Crystal, System, Functional, Remark, Isotropic hyperfine parameter A_iso of ¹⁴N [MHz], Nitrogen-14 anisotropic hyperfine parameter (A∥ − a)/2 [MHz]
wurtzite aluminum nitride, "zinc on the aluminum site next to zinc on the aluminum site, charge 0, spin 1, about Cs symmetry, nucleus: N with 2 Al at 1.86 to 1.87 Å and 2 Zn at 1.98 to 2.20 Å, with the most spin", r2SCAN on HSE06 geometries, sensitive to the k-mesh; in a test radical the isotropic part was over 25% off the all-electron value, 18.8, 14.4